Relaxed structures from a DFT study of a Ga vacancy near the interface of Al2O3 on As-terminated In0.5Ga0.5As(001)

They can include metastable forms and reference structures, such as a clean host or a free molecule. Learned potentials proposed many of the starting structures, and made any amorphous part.

A periodic cell (Al58As56Ga23H4In24O81, charge -1), relaxed in HSE06:
246
Lattice="11.849 0 0 0 11.7451 0 -0.5169 -0.4714 31.2563" pbc="T T T"
As 0.915 0.734 0.212
As 7.954 2.074 0.241
As 4.152 4.725 0.194
As 8.107 7.73 0.275
As 10.637 4.81 0.396
H 5.251 5.757 0.384
As 0.65 6.475 0.503
As 3.459 9.336 0.633
As 9.577 9.684 0.664
In 11.796 2.744 1.576
In 5.78 8.718 1.575
Ga 2.642 11.464 1.598
In 5.731 2.946 1.683
Ga 8.514 0 1.78
Ga 2.622 5.705 1.909
Ga 8.997 5.918 1.867
In 11.664 8.582 1.887
As 4.126 1.306 2.973
As 10.085 1.385 3.132
As 7.383 4.414 3.131
As 4.185 7.183 3.191
As 7.229 10.173 3.235
As 1.404 4.104 3.309
As 1.362 10.116 3.266
As 10.12 7.264 3.529
Ga 8.68 2.815 4.624
Ga 2.868 2.69 4.675
In 5.714 5.721 4.725
Ga 2.79 8.667 4.681
In 11.63 11.63 4.698
In 5.606 11.662 4.677
In 11.727 5.646 4.811
Ga 8.659 8.768 4.806
As 1.618 1.126 6.131
As 7.28 1.372 6.107
As 4.193 4.178 6.169
As 10.067 4.187 6.187
As 1.438 7.206 6.181
As 7.235 7.279 6.191
As 10.082 10.173 6.226
As 3.916 10.312 6.156
Ga 8.671 -0.088 7.588
In -0.052 2.659 7.62
Ga 2.799 5.696 7.578
Ga 8.671 5.755 7.651
In -0.09 8.738 7.74
In 5.591 8.814 7.675
In 5.685 2.7 7.765
As 3.965 1.167 8.973
As 1.63 10.267 8.957
As 10.102 1.291 9.072
As 1.446 4.243 9.072
As 7.323 4.271 9.095
As 4.098 7.188 9.076
As 10.058 7.225 9.078
As 7.297 10.218 9.089
Ga 2.892 2.752 10.507
Ga 8.744 2.806 10.52
In 11.63 5.691 10.527
Ga 2.66 8.668 10.516
In -0.093 11.505 10.485
In 5.671 -0.033 10.551
In 5.703 5.746 10.565
Ga 8.68 8.719 10.554
As 1.391 1.377 11.959
As 7.365 1.394 12.008
As 10.09 4.204 12.047
As 1.357 7.146 12.015
As 7.297 7.231 12.005
As 4.181 10.051 11.959
As 10.096 10.174 12.024
As 4.135 4.26 12.069
Ga 2.797 -0.157 13.278
Ga 8.658 5.712 13.395
Ga 8.768 -0.022 13.464
In 5.805 2.845 13.539
Ga 2.675 5.671 13.498
In -0.194 8.648 13.495
In -0.144 2.769 13.578
In 5.734 8.661 13.572
As 4.141 1.254 14.783
As 1.432 10.245 14.811
As 4.013 7.131 14.948
As 9.968 7.141 14.875
As 7.412 10.266 14.881
As 10.139 1.342 15.137
As 1.383 4.237 15.148
As 7.317 4.42 15.057
In 5.63 -0.198 16.346
Ga 8.784 8.785 16.308
Ga 2.848 8.869 16.289
Ga 2.785 2.521 16.411
Ga 8.71 2.931 16.451
In 11.527 5.788 16.473
In -0.076 -0.231 16.594
In 5.521 5.725 16.572
As 0.734 7.987 17.496
As 6.575 7.983 17.514
H 8.431 0.328 17.727
As 7.324 1.366 17.75
As 2.13 0.575 17.792
As 4.569 3.508 17.772
As 10.642 9.48 17.914
As 4.69 9.622 17.875
As 9.992 4.518 18.248
H 1.044 7.679 18.948
Al 3.006 3.962 19.442
O 9.596 -0.224 19.751
O 1.409 4.674 19.76
O 6.885 5.908 19.833
Al -0.167 3.758 19.865
Al 6.918 7.852 19.904
O -0.006 1.971 19.971
Al 8.64 5.721 19.974
Al 1.567 1.059 20.082
Al 7.468 1.748 20.171
O 6.942 9.62 20.199
O 4.506 0.37 20.326
O 8.776 7.495 20.403
Al 10.399 1.064 20.504
O 9.13 2.345 20.527
Al 8.324 10.683 20.516
O 3.823 5.175 20.564
Al 5.61 10.826 20.59
Al 4.507 1.987 20.744
O 2.742 2.515 20.678
O 6.112 2.804 20.707
O 7.112 0.176 20.928
Al 5.479 5.756 20.876
Al 2.135 5.85 21.046
O 5.453 7.519 21.089
O 1.122 -0.111 21.286
O 2.635 7.531 21.407
O 11.151 3.872 21.595
O 8.749 4.969 21.606
O 0.396 6.394 21.605
Al 9.834 8.262 21.661
O -0.313 8.894 21.849
O 9.131 9.891 21.879
Al 9.339 3.333 22.018
Al 4.145 8.329 22.005
O 4.732 10.046 22.006
O 10.497 0.754 22.284
O 6.247 5.135 22.404
Al 1.082 7.861 22.384
Al 0.638 10.408 22.369
O 4.427 2.667 22.492
Al 6.188 3.333 22.458
O 1.997 4.771 22.501
Al 0.199 4.991 22.631
O 7.803 2.562 22.657
Al 2.718 3.197 22.704
Al 7.928 5.901 22.919
O 9.268 7.181 22.986
O 1.923 9.408 23.028
Al 9.73 10.868 23.221
Al 11.422 1.859 23.326
O 1.246 2.438 23.293
Al 4.795 10.988 23.569
O 10.111 3.01 23.674
O 4.103 7.732 23.712
O 5.895 0.756 23.756
O 11.402 10.737 23.822
O 8.467 0.033 24.02
Al 7.471 1.495 24.023
O 3.541 0.523 24.109
O 1.24 7.305 24.081
O 7.084 7.048 24.241
O 6.122 3.161 24.312
O -0.399 5.179 24.317
Al 4.638 1.952 24.429
O 8.322 4.864 24.385
O 6.127 10.014 24.365
O 9.039 9.445 24.52
O 3.227 3.301 24.601
Al 8.8 7.724 24.624
Al 2.579 8.578 24.553
Al 5.384 7.186 24.781
O 3.764 9.978 24.84
Al 9.965 4.296 24.899
O -0.009 1.404 24.994
Al 7.704 10.455 24.953
Al 6.678 4.646 25.095
Al 1.543 2.398 25.192
O 5.105 5.481 25.255
Al 0.823 6.098 25.315
Al -0.123 -0.274 25.396
Al 3.026 -0.288 25.662
O 7.897 1.675 25.813
Al 3.592 4.613 25.799
O 2.478 5.907 25.935
O 1.361 10.747 25.928
O 9.575 6.993 25.957
Al 5.314 9.85 25.984
O 0.997 3.687 26.227
O 2.467 1.309 26.271
O 4.941 1.987 26.255
O 5.322 8.093 26.309
O 2.231 8.442 26.307
O 9.863 3.46 26.449
O 10.335 0.062 26.484
Al 9.521 1.677 26.61
O 7.106 10.249 26.588
O 6.819 4.111 26.743
Al 6.553 2.349 26.759
O 0.302 6.719 26.895
O 4.418 11.116 26.867
Al 10.593 7.555 27.243
O 11.149 9.257 27.264
Al 1.142 9.56 27.335
O 3.507 3.862 27.445
Al 3.5 2.042 27.53
Al 2.148 6.989 27.469
Al 1.117 3.664 27.965
Al 5.206 7.622 28.045
Al 10.635 10.832 27.988
O 3.834 6.531 28.242
Al 9.695 3.714 28.313
Al 6.759 4.857 28.341
Al 7.693 10.022 28.252
O 9.377 1.941 28.374
O 6.9 2.031 28.42
O 6.589 6.59 28.422
O 8.405 8.471 28.382
O 0.477 11.129 28.365
O 1.858 2.134 28.605
O 1.786 8.455 28.646
Al 4.754 11.225 28.633
O 11.362 4.104 28.67
O 1.683 5.299 28.692
O 9.05 11.123 28.702
O 8.465 4.922 28.751
O 10.348 6.758 28.829
O 4.709 9.164 28.771
O 4.459 1.343 28.888
Al 3.618 4.897 28.97
O 6.549 11.177 28.999
Al 8.443 6.868 29.106
Al 7.996 0.811 29.205
O 5.429 4.103 29.202
O 2.986 11.044 29.18
Al 1.558 0.463 29.349
Al -0.086 5.725 29.354
Al 3.068 9.28 29.583
Al 5.671 2.362 29.695
H 9.459 9.444 30.488

A periodic cell (Al58As56Ga23H4In24O81, charge -1, net moment 2 μB), relaxed in HSE06:
246
Lattice="11.849 0 0 0 11.7451 0 -0.5169 -0.4714 31.2563" pbc="T T T"
As 0.921 0.729 0.214
As 7.941 2.066 0.242
As 4.147 4.686 0.187
As 8.11 7.731 0.269
As 10.643 4.81 0.39
H 5.252 5.711 0.388
As 0.653 6.48 0.499
As 3.461 9.338 0.634
As 9.578 9.681 0.668
In 11.789 2.736 1.571
In 5.778 8.707 1.577
Ga 2.64 11.462 1.611
In 5.716 2.911 1.71
Ga 8.497 -0.013 1.781
Ga 2.624 5.695 1.889
Ga 8.998 5.912 1.859
In 11.68 8.592 1.893
As 4.115 1.276 3.022
As 10.068 1.375 3.119
As 7.381 4.396 3.122
As 4.191 7.158 3.17
As 7.212 10.168 3.239
As 1.404 4.104 3.289
As 1.389 10.106 3.29
As 10.127 7.262 3.514
Ga 8.664 2.8 4.614
Ga 2.854 2.713 4.676
In 5.716 5.705 4.711
Ga 2.866 8.659 4.682
In 5.566 11.585 4.735
In 11.614 11.624 4.666
In 11.716 5.629 4.787
Ga 8.644 8.745 4.778
As 1.47 1.254 6.109
As 7.267 1.344 6.105
As 1.463 7.177 6.141
As 4.184 4.183 6.179
As 10.031 4.205 6.172
As 7.251 7.25 6.18
As 10.054 10.182 6.194
As 3.885 10.258 6.241
Ga 8.655 -0.097 7.598
In -0.11 2.744 7.605
Ga 2.789 5.694 7.596
Ga 8.652 5.746 7.62
In 11.681 8.643 7.593
In 5.619 8.798 7.593
In 5.669 2.677 7.748
As 3.94 1.165 8.99
As 10.073 1.333 9.058
As 1.434 4.258 9.09
As 7.307 4.259 9.084
As 4.153 7.173 9.057
As 10.042 7.207 9.082
As 7.288 10.202 9.082
As 1.389 10.05 9.168
In 5.682 -0.022 10.523
Ga 2.899 2.778 10.496
Ga 8.726 2.823 10.517
In 11.635 5.702 10.528
Ga 8.676 8.73 10.531
In -0.162 -0.086 10.55
In 5.721 5.735 10.565
Ga 2.809 8.586 10.572
As 1.42 1.418 11.99
As 7.363 1.4 12.009
As 10.088 4.214 12.047
As 1.361 7.155 12.023
As 7.31 7.236 12.002
As 4.214 10.073 11.978
As 10.096 10.169 12.024
As 4.143 4.265 12.075
Ga 2.8 -0.155 13.288
Ga 8.666 5.721 13.394
Ga 8.769 -0.01 13.462
In 5.811 2.849 13.542
Ga 2.689 5.675 13.502
In -0.179 8.665 13.502
In -0.149 2.794 13.59
In 5.757 8.659 13.579
As 4.149 1.257 14.786
As 1.438 10.256 14.822
As 4.022 7.139 14.948
As 9.982 7.149 14.873
As 7.425 10.274 14.885
As 10.141 1.35 15.139
As 7.324 4.429 15.057
As 1.389 4.252 15.154
Ga 8.799 8.792 16.309
Ga 2.859 8.876 16.291
In 5.639 -0.191 16.352
Ga 2.792 2.53 16.411
Ga 8.713 2.94 16.455
In 11.535 5.8 16.483
In -0.074 -0.218 16.601
In 5.529 5.731 16.573
As 0.748 7.994 17.502
As 6.588 7.988 17.514
H 8.439 0.337 17.729
As 2.136 0.583 17.791
As 7.331 1.373 17.755
As 4.577 3.517 17.767
As 10.653 9.487 17.916
As 4.701 9.625 17.873
As 10 4.521 18.25
H 1.062 7.694 18.954
Al 3.016 3.962 19.444
O 9.603 -0.221 19.75
O 1.417 4.673 19.76
O 6.892 5.909 19.834
Al -0.159 3.759 19.868
Al 6.926 7.853 19.907
O 0.001 1.972 19.971
Al 8.647 5.722 19.979
Al 1.575 1.061 20.084
Al 7.475 1.75 20.178
O 6.951 9.621 20.2
O 4.516 0.368 20.327
O 8.784 7.496 20.403
Al 10.406 1.065 20.507
O 9.138 2.348 20.528
Al 8.333 10.685 20.517
O 3.832 5.175 20.564
Al 5.621 10.827 20.599
O 2.751 2.513 20.672
O 6.115 2.802 20.71
Al 4.512 1.982 20.755
O 7.121 0.177 20.933
Al 5.486 5.757 20.878
Al 2.142 5.849 21.047
O 5.46 7.521 21.089
O 1.129 -0.112 21.285
O 2.643 7.53 21.407
O 11.157 3.875 21.596
O 8.754 4.97 21.609
O 0.403 6.393 21.604
Al 9.842 8.262 21.664
O -0.306 8.894 21.849
O 9.141 9.892 21.879
Al 9.346 3.334 22.021
Al 4.152 8.328 22.008
O 4.74 10.045 22.009
O 10.504 0.756 22.285
O 6.253 5.135 22.405
Al 1.09 7.861 22.385
Al 0.645 10.408 22.37
O 4.431 2.667 22.495
Al 6.194 3.333 22.461
O 2.004 4.772 22.503
Al 0.205 4.992 22.634
O 7.809 2.562 22.656
Al 2.726 3.201 22.718
Al 7.933 5.902 22.924
O 9.275 7.181 22.987
O 1.931 9.407 23.028
Al 9.736 10.865 23.226
Al 11.428 1.858 23.33
O 1.252 2.44 23.295
Al 4.801 10.986 23.573
O 10.117 3.011 23.677
O 4.11 7.73 23.713
O 5.9 0.755 23.754
O 11.408 10.736 23.823
O 8.473 0.034 24.02
Al 7.476 1.496 24.026
O 3.547 0.521 24.111
O 1.246 7.305 24.081
O 7.091 7.051 24.238
O 6.129 3.158 24.312
O -0.393 5.179 24.319
Al 4.644 1.949 24.434
O 8.327 4.863 24.388
O 6.133 10.014 24.367
O 9.046 9.448 24.518
O 3.234 3.3 24.604
Al 8.806 7.726 24.624
Al 2.586 8.577 24.555
Al 5.392 7.183 24.782
O 3.771 9.975 24.842
Al 9.971 4.296 24.905
O -0.001 1.4 24.996
Al 7.711 10.457 24.956
Al 6.685 4.639 25.101
Al 1.547 2.394 25.197
O 5.113 5.478 25.257
Al 0.827 6.099 25.317
Al -0.118 -0.277 25.4
Al 3.032 -0.291 25.665
O 7.9 1.671 25.816
Al 3.598 4.612 25.803
O 2.482 5.905 25.934
O 1.367 10.743 25.929
O 9.583 6.991 25.954
Al 5.322 9.847 25.987
O 1.001 3.684 26.228
O 2.474 1.306 26.273
O 4.947 1.984 26.257
O 5.328 8.09 26.31
O 2.237 8.438 26.309
O 10.339 0.061 26.485
O 9.867 3.456 26.452
Al 9.523 1.675 26.616
O 7.113 10.245 26.589
O 6.824 4.105 26.748
Al 6.557 2.343 26.768
O 0.306 6.719 26.895
O 4.425 11.114 26.868
Al 10.596 7.555 27.245
O 11.154 9.256 27.263
Al 1.148 9.557 27.337
O 3.51 3.858 27.446
Al 3.504 2.038 27.535
Al 2.152 6.984 27.473
Al 1.123 3.662 27.966
Al 5.21 7.618 28.046
Al 10.64 10.83 27.99
O 3.841 6.525 28.243
Al 9.701 3.711 28.321
Al 6.765 4.855 28.345
Al 7.7 10.017 28.253
O 9.381 1.939 28.379
O 6.903 2.025 28.428
O 6.595 6.588 28.421
O 8.417 8.466 28.375
O 0.482 11.127 28.364
O 1.862 2.13 28.605
O 1.79 8.451 28.648
Al 4.759 11.22 28.635
O 11.369 4.102 28.669
O 1.688 5.299 28.69
O 9.055 11.12 28.703
O 8.471 4.921 28.753
O 10.353 6.755 28.829
O 4.712 9.16 28.77
O 4.464 1.339 28.889
Al 3.625 4.89 28.973
O 6.554 11.169 28.999
Al 8.45 6.866 29.109
Al 7.996 0.804 29.213
O 5.434 4.1 29.202
O 2.989 11.04 29.178
Al 1.562 0.459 29.351
Al -0.08 5.724 29.353
Al 3.071 9.277 29.586
Al 5.672 2.359 29.706
H 9.465 9.447 30.495

A periodic cell (Al58As56Ga23H4In24O81, charge -2, net moment 1 μB), relaxed in HSE06:
246
Lattice="11.849 0 0 0 11.7451 0 -0.5169 -0.4714 31.2563" pbc="T T T"
As 0.927 0.739 0.216
As 7.942 2.077 0.234
As 4.146 4.69 0.18
As 8.116 7.74 0.263
As 10.649 4.815 0.384
H 5.253 5.715 0.375
As 0.656 6.49 0.503
As 3.463 9.334 0.63
As 9.595 9.686 0.657
In 11.794 2.746 1.586
In 5.778 8.714 1.591
Ga 2.641 11.454 1.617
In 5.714 2.912 1.719
Ga 8.525 -0.004 1.78
Ga 2.626 5.696 1.892
Ga 8.999 5.915 1.854
In 11.676 8.595 1.914
As 4.101 1.285 3.015
As 10.085 1.378 3.129
As 7.382 4.404 3.12
As 4.193 7.157 3.174
As 7.247 10.167 3.226
As 1.411 4.116 3.296
As 1.379 10.118 3.302
As 10.124 7.253 3.523
Ga 8.677 2.809 4.619
Ga 2.803 2.684 4.707
In 5.713 5.702 4.725
Ga 2.832 8.64 4.683
In 5.612 11.62 4.692
In 11.64 11.66 4.72
In 11.728 5.638 4.811
Ga 8.668 8.751 4.806
As 7.281 1.358 6.108
As 1.576 1.152 6.181
As 4.181 4.167 6.172
As 10.052 4.193 6.185
As 1.448 7.196 6.18
As 7.258 7.246 6.188
As 3.983 10.222 6.173
As 10.086 10.17 6.221
Ga 8.676 -0.097 7.597
In -0.073 2.679 7.58
Ga 2.8 5.689 7.591
Ga 8.679 5.745 7.632
In -0.078 8.737 7.733
In 5.631 8.766 7.652
In 5.681 2.689 7.759
As 3.971 1.161 8.995
As 1.636 10.265 8.969
As 10.106 1.296 9.073
As 1.432 4.24 9.076
As 7.326 4.262 9.092
As 4.113 7.176 9.086
As 10.065 7.22 9.075
As 7.303 10.201 9.096
In 5.68 -0.044 10.544
Ga 2.883 2.754 10.496
Ga 8.746 2.798 10.509
In 11.638 5.693 10.522
Ga 2.674 8.66 10.504
Ga 8.691 8.716 10.542
In -0.091 11.508 10.47
In 5.707 5.73 10.56
As 1.393 1.374 11.963
As 7.37 1.389 12.013
As 10.091 4.203 12.045
As 1.365 7.146 12.019
As 7.302 7.225 12.002
As 4.185 10.046 11.967
As 10.104 10.172 12.024
As 4.134 4.252 12.074
Ga 2.799 -0.159 13.274
Ga 8.662 5.71 13.386
Ga 8.775 -0.028 13.457
In 5.805 2.838 13.532
Ga 2.68 5.67 13.496
In -0.186 8.649 13.488
In -0.141 2.77 13.57
In 5.739 8.653 13.564
As 4.145 1.248 14.789
As 1.439 10.242 14.818
As 9.975 7.136 14.873
As 7.42 10.258 14.881
As 4.019 7.126 14.956
As 10.147 1.338 15.137
As 7.321 4.416 15.055
As 1.389 4.231 15.153
In 5.639 -0.208 16.339
Ga 8.795 8.78 16.305
Ga 2.853 8.864 16.294
Ga 2.787 2.513 16.415
Ga 8.713 2.925 16.44
In 11.533 5.784 16.469
In -0.072 -0.234 16.594
In 5.531 5.718 16.572
As 0.741 7.979 17.504
As 6.582 7.979 17.52
H 8.44 0.325 17.729
As 7.332 1.362 17.746
As 2.132 0.569 17.802
As 4.573 3.498 17.784
As 10.649 9.474 17.916
As 4.701 9.621 17.884
As 9.995 4.518 18.252
H 1.051 7.67 18.956
Al 3.006 3.962 19.443
O 9.601 -0.225 19.756
O 1.41 4.675 19.762
O 6.893 5.904 19.84
Al -0.167 3.759 19.865
Al 6.924 7.848 19.906
O -0.003 1.971 19.976
Al 8.649 5.718 19.977
Al 1.571 1.059 20.087
Al 7.475 1.746 20.162
O 6.949 9.614 20.206
O 4.507 0.375 20.332
O 8.782 7.492 20.406
Al 10.403 1.063 20.508
O 9.135 2.343 20.532
Al 8.326 10.682 20.518
O 3.826 5.176 20.564
Al 5.607 10.822 20.575
Al 4.515 1.997 20.729
O 2.741 2.518 20.686
O 6.126 2.805 20.706
O 7.112 0.175 20.92
Al 5.484 5.752 20.877
Al 2.138 5.851 21.045
O 5.458 7.516 21.091
O 1.122 -0.109 21.293
O 2.638 7.532 21.405
O 11.155 3.872 21.598
O 8.755 4.968 21.611
O 0.399 6.394 21.606
Al 9.838 8.262 21.662
O -0.31 8.895 21.85
O 9.136 9.892 21.881
Al 9.343 3.331 22.022
Al 4.15 8.328 22.003
O 4.734 10.045 22
O 10.5 0.754 22.288
O 6.252 5.133 22.406
Al 1.086 7.862 22.384
Al 0.639 10.408 22.374
O 4.435 2.671 22.485
Al 6.195 3.33 22.457
O 2.002 4.773 22.501
Al 0.204 4.989 22.633
O 7.81 2.562 22.663
Al 2.724 3.195 22.693
Al 7.932 5.901 22.921
O 9.272 7.181 22.987
O 1.926 9.408 23.028
Al 9.733 10.868 23.224
Al 11.428 1.86 23.327
O 1.25 2.443 23.289
Al 4.799 10.989 23.563
O 10.118 3.011 23.678
O 4.106 7.731 23.709
O 5.898 0.755 23.755
O 11.403 10.734 23.826
O 8.469 0.034 24.02
Al 7.473 1.497 24.029
O 3.545 0.523 24.104
O 1.245 7.306 24.078
O 7.087 7.05 24.236
O 6.127 3.158 24.31
O -0.396 5.181 24.316
Al 4.641 1.952 24.428
O 8.326 4.863 24.386
O 6.13 10.014 24.36
O 9.042 9.446 24.518
O 3.233 3.3 24.596
Al 8.803 7.725 24.623
Al 2.583 8.578 24.554
Al 5.388 7.183 24.779
O 3.769 9.978 24.836
Al 9.97 4.297 24.905
O 0.005 1.399 24.989
Al 7.706 10.455 24.952
Al 6.682 4.641 25.096
Al 1.551 2.398 25.188
O 5.109 5.478 25.252
Al 0.826 6.101 25.313
Al -0.118 -0.274 25.4
Al 3.031 -0.288 25.66
O 7.898 1.675 25.816
Al 3.594 4.612 25.797
O 2.481 5.907 25.929
O 1.367 10.745 25.925
O 9.581 6.991 25.951
Al 5.318 9.848 25.981
O 1.002 3.688 26.219
O 2.474 1.309 26.267
O 4.943 1.989 26.252
O 5.324 8.091 26.304
O 2.238 8.44 26.307
O 10.339 0.068 26.484
O 9.866 3.459 26.453
Al 9.519 1.679 26.62
O 7.108 10.245 26.584
O 6.823 4.109 26.743
Al 6.553 2.347 26.766
O 0.303 6.727 26.884
O 4.424 11.118 26.861
Al 10.593 7.557 27.243
O 11.152 9.26 27.259
Al 1.148 9.56 27.336
O 3.505 3.861 27.442
Al 3.501 2.041 27.533
Al 2.146 6.983 27.473
Al 1.125 3.67 27.958
Al 5.206 7.621 28.042
Al 10.638 10.834 27.99
O 3.838 6.527 28.237
Al 7.699 10.018 28.249
Al 9.701 3.713 28.328
Al 6.765 4.862 28.339
O 9.38 1.942 28.381
O 6.901 2.023 28.422
O 6.593 6.594 28.413
O 8.422 8.467 28.361
O 0.481 11.131 28.36
O 1.861 2.134 28.599
O 1.788 8.454 28.645
Al 4.756 11.223 28.631
O 11.371 4.104 28.664
O 8.47 4.925 28.747
O 1.684 5.309 28.681
O 9.052 11.123 28.696
O 10.354 6.756 28.825
O 4.707 9.163 28.761
O 4.464 1.342 28.885
Al 3.627 4.893 28.973
O 6.55 11.167 28.994
Al 8.452 6.872 29.113
Al 7.992 0.806 29.216
O 5.434 4.103 29.19
O 2.987 11.042 29.17
Al 1.56 0.463 29.353
Al -0.086 5.722 29.367
Al 3.069 9.28 29.586
Al 5.673 2.364 29.707
H 9.509 9.43 30.487

A periodic cell (Al58As56Ga23H4In24O81, charge -3), relaxed in HSE06:
246
Lattice="11.849 0 0 0 11.7451 0 -0.5169 -0.4714 31.2563" pbc="T T T"
As 0.928 0.736 0.222
As 7.93 2.083 0.238
As 4.137 4.651 0.168
As 8.127 7.752 0.255
As 10.667 4.82 0.373
H 5.254 5.662 0.371
As 0.669 6.508 0.508
As 3.463 9.335 0.634
As 9.614 9.689 0.656
In 11.796 2.748 1.595
In 5.778 8.714 1.605
Ga 2.633 11.448 1.647
Ga 8.539 -0.007 1.794
In 5.692 2.864 1.767
Ga 9.003 5.911 1.841
Ga 2.635 5.689 1.889
In 11.693 8.61 1.948
As 4.077 1.252 3.071
As 10.096 1.371 3.133
As 7.382 4.389 3.106
As 4.204 7.143 3.163
As 7.258 10.166 3.225
As 1.419 4.12 3.291
As 1.402 10.117 3.349
As 10.128 7.244 3.514
Ga 8.672 2.799 4.617
In 5.718 5.686 4.722
Ga 2.921 8.65 4.722
In 5.582 11.532 4.742
In 11.671 -0.045 4.76
Ga 2.732 2.667 4.756
In 11.732 5.636 4.814
Ga 8.676 8.74 4.803
As 7.273 1.333 6.095
As 4.167 4.166 6.171
As 10.026 4.21 6.176
As 1.463 7.194 6.172
As 7.282 7.219 6.179
As 10.09 10.174 6.213
As 1.564 1.157 6.275
As 3.943 10.229 6.272
In -0.106 2.707 7.519
Ga 8.674 -0.103 7.602
Ga 2.797 5.689 7.604
Ga 8.679 5.742 7.614
In 5.64 8.747 7.56
In 5.677 2.679 7.738
In -0.072 8.736 7.714
As 3.97 1.157 8.997
As 1.625 10.266 8.979
As 10.103 1.311 9.063
As 1.41 4.236 9.07
As 7.32 4.256 9.083
As 4.132 7.181 9.074
As 10.068 7.218 9.069
As 7.294 10.173 9.076
In 5.685 -0.061 10.519
Ga 2.866 2.754 10.477
Ga 8.738 2.792 10.494
In 5.699 5.723 10.545
In 11.639 5.695 10.515
Ga 2.685 8.652 10.484
Ga 8.687 8.714 10.522
In -0.108 11.513 10.456
As 1.384 1.371 11.96
As 7.364 1.381 12.006
As 10.084 4.203 12.041
As 1.368 7.147 12.017
As 7.298 7.219 11.994
As 4.182 10.046 11.965
As 10.095 10.171 12.021
As 4.125 4.247 12.068
Ga 2.793 -0.159 13.266
Ga 8.767 -0.032 13.448
Ga 8.658 5.71 13.377
In 5.796 2.831 13.517
Ga 2.677 5.667 13.491
In -0.187 8.65 13.475
In -0.146 2.772 13.56
In 5.736 8.647 13.551
As 4.139 1.247 14.791
As 1.437 10.24 14.82
As 9.973 7.136 14.869
As 7.415 10.253 14.88
As 4.015 7.123 14.96
As 10.143 1.337 15.133
As 7.314 4.411 15.05
As 1.385 4.227 15.157
In 5.634 -0.214 16.334
Ga 8.794 8.778 16.3
Ga 2.849 8.862 16.295
Ga 2.78 2.509 16.416
Ga 8.706 2.918 16.428
In 11.529 5.784 16.465
In -0.078 -0.236 16.589
In 5.532 5.716 16.569
As 0.734 7.979 17.51
As 6.578 7.98 17.523
H 8.436 0.322 17.726
As 7.328 1.359 17.745
As 2.123 0.569 17.809
As 4.567 3.493 17.795
As 10.644 9.473 17.918
As 4.698 9.622 17.893
As 9.989 4.524 18.257
H 1.04 7.664 18.963
Al 2.998 3.968 19.445
O 9.6 -0.217 19.762
O 1.405 4.683 19.766
O 6.891 5.908 19.845
Al -0.175 3.769 19.869
Al 6.921 7.853 19.906
O -0.007 1.981 19.984
Al 8.647 5.722 19.981
Al 1.565 1.066 20.09
Al 7.475 1.749 20.158
O 6.949 9.618 20.212
O 4.507 0.386 20.336
O 8.779 7.497 20.411
Al 10.401 1.071 20.514
O 9.131 2.349 20.539
Al 8.325 10.687 20.52
O 3.822 5.184 20.566
Al 5.604 10.829 20.572
Al 4.514 2.013 20.715
O 2.733 2.526 20.692
O 6.132 2.812 20.707
O 7.11 0.179 20.92
Al 5.481 5.757 20.88
Al 2.134 5.858 21.048
O 5.455 7.521 21.095
O 1.117 -0.1 21.3
O 2.635 7.54 21.406
O 11.151 3.88 21.603
O 8.751 4.973 21.617
O 0.397 6.401 21.61
Al 9.835 8.269 21.664
O -0.312 8.902 21.853
O 9.134 9.899 21.885
Al 9.34 3.338 22.03
Al 4.148 8.335 22.005
O 4.731 10.052 22.001
O 10.498 0.761 22.295
O 6.248 5.138 22.409
Al 1.084 7.87 22.385
Al 0.635 10.416 22.38
O 4.435 2.681 22.479
Al 6.194 3.334 22.457
O 2.001 4.78 22.503
Al 0.203 4.996 22.638
O 7.81 2.569 22.672
Al 2.722 3.2 22.689
Al 7.928 5.907 22.926
O 9.27 7.188 22.989
O 1.924 9.416 23.029
Al 9.729 10.876 23.23
Al 11.427 1.868 23.332
O 1.248 2.453 23.288
Al 4.797 10.996 23.565
O 10.117 3.019 23.686
O 4.104 7.737 23.71
O 5.895 0.762 23.758
O 11.398 10.738 23.832
O 8.465 0.043 24.024
Al 7.467 1.506 24.038
O 3.542 0.53 24.104
O 1.243 7.315 24.077
O 7.084 7.062 24.233
O 6.123 3.162 24.31
O -0.399 5.189 24.319
Al 4.638 1.959 24.433
O 8.321 4.871 24.393
O 6.127 10.022 24.361
O 9.038 9.455 24.518
O 3.232 3.305 24.596
Al 8.8 7.733 24.624
Al 2.581 8.585 24.558
Al 5.385 7.187 24.78
O 3.767 9.984 24.834
Al 9.967 4.304 24.916
O 0.011 1.401 24.989
Al 7.702 10.463 24.955
Al 6.678 4.639 25.102
Al 1.552 2.403 25.189
O 5.108 5.482 25.253
Al 0.822 6.113 25.313
Al -0.121 -0.269 25.408
Al 3.031 -0.282 25.663
O 7.89 1.679 25.825
Al 3.589 4.617 25.801
O 2.477 5.912 25.925
O 9.581 6.997 25.948
O 1.368 10.748 25.923
Al 5.316 9.853 25.984
O 1 3.691 26.218
O 2.474 1.314 26.268
O 4.941 1.997 26.254
O 5.321 8.096 26.301
O 2.238 8.445 26.309
O 10.337 0.08 26.489
O 9.861 3.464 26.461
Al 9.51 1.688 26.635
O 7.106 10.246 26.585
O 6.82 4.11 26.747
Al 6.547 2.349 26.783
O 0.297 6.743 26.876
O 4.424 11.125 26.859
Al 10.585 7.567 27.247
O 11.15 9.271 27.257
Al 1.147 9.566 27.339
O 3.497 3.866 27.443
Al 3.496 2.046 27.542
Al 2.138 6.984 27.481
Al 1.126 3.679 27.959
Al 5.2 7.625 28.043
Al 10.637 10.843 27.996
O 3.836 6.529 28.234
Al 6.765 4.873 28.342
O 8.436 8.468 28.344
Al 7.701 10.017 28.251
O 9.378 1.948 28.393
O 6.896 2.022 28.433
Al 9.701 3.717 28.354
O 6.591 6.605 28.408
O 0.482 11.139 28.355
O 1.858 2.139 28.598
O 1.785 8.46 28.645
Al 4.754 11.226 28.633
O 11.374 4.109 28.661
O 8.468 4.935 28.747
O 1.677 5.325 28.673
O 9.047 11.128 28.696
O 10.358 6.76 28.826
O 4.701 9.168 28.755
O 4.464 1.345 28.886
Al 3.628 4.896 28.981
O 6.546 11.16 28.995
Al 8.459 6.882 29.123
Al 7.983 0.805 29.237
O 5.434 4.111 29.184
O 2.984 11.046 29.165
Al 1.557 0.467 29.364
Al -0.091 5.723 29.385
Al 3.065 9.285 29.594
Al 5.666 2.372 29.727
H 9.549 9.421 30.489
